Crystal  Space group  Theory  Magnetic moment [Bohr magnetons per atom]
Sc6Se5  C2/m  DFT-r2SCAN  0.0